trigonal AlBPSb in No. 156, +1.6% uniaxial strain parallel to [0001]
functional: GGA-PBEsol
mean transverse strain: -0.215 %

trigonal GaAlP2 in No. 156, -2% uniaxial strain parallel to [0001]
functional: GGA-PBEsol
mean transverse strain: 0.405 %